DFT results

crystal, space group, method, centre of the most intense infrared absorption band [cm-1], intensity of the strongest infrared line [km/mol], total infrared intensity [km/mol], frequency of the highest polar LO mode [cm-1]
PdCrF6, P-1, r²SCAN+U and HSE06, 539, 831, 2706, 654